First-principles data

- (011) LuCoNi surface (Imma, #74): RPBE RPBE ΔE_ads(*N) -0.83 eV
- (001) ReRh2Pt surface (P4mm, #99): RPBE RPBE ΔE_ads(*N) -0.62 eV